DFT results

compound & space group & system & theory & remark & result \\
\hline
MgCdHg2Te4 & P4mm & - & LAK & - & mean density of states in a window of roughly ±0.4 eV centred on EF 0.414 states/eV per atom \\
rhombohedral Ta8GeS15 & R3m & - & rVV10 & - & mean density of states in a window of roughly ±0.4 eV centred on EF 0.543 states/eV per atom \\
InAl2 & P-3m1 & - & r2SCAN meta-GGA & - & mean atomic volume 19.5 Å³/atom \\
monoclinic Ti4Co3Pt & C2/m & - & HSE06 hybrid DFT & - & mean density of states in a window of roughly ±0.4 eV centred on EF 0.387 states/eV per atom; spin polarization ratio near the Fermi energy 51.78 %; largest local spin magnetic moment μ_spin 1.751 μB \\
orthorhombic ordered Ga0.5Al0.5Sb & C222 & neutral gallium interstitial (Ga(i)), 24-atom cell, from the pure elements & AM05 & doubtful: it includes the strain energy of another functional's geometry & formation energy 1.43 eV \\
trigonal Li2BaCaP2 (11-20) surface & P-3m1 & 8.8 Å film & PET-MAD-S 1.6+D3(BJ) (machine-learned potential) & - & γ_surf 0.94 J/m² \\
GeO2 & Pnma & (100) surface, 7.2 Å film & r2SCAN meta-GGA & - & conduction band minimum below the vacuum level 4.06 eV \\
tetragonal KFeFCl2 & P4/mmm & sulfur substitutional on fluorine (S(F)), 1 in 6 & r2SCAN+rVV10 & - & substitution energy 3.98 eV \\
hexagonal MgAl2B6 (10-10) surface & P6/mmm & 18.2 Å film & r2SCAN+D4 & doubtful: it includes the strain energy of another functional's geometry & γ_surf 3.04 J/m² \\
orthorhombic Sr2Ni4Mg5Zn & Cmmm & - & r2SCAN-L & - & calculated electronic band gap 0.00 eV \\
AcZnPO & P4/nmm & (100) surface, 14.3 Å film & r2SCAN meta-GGA & - & conduction band minimum below the vacuum level 2.60 eV \\
orthorhombic Cu2O3 (dicopper trioxide) & Fdd2 & (010) surface, 8.9 Å film & DFT (PBEsol) & - & γ_surf 1.22 J/m² \\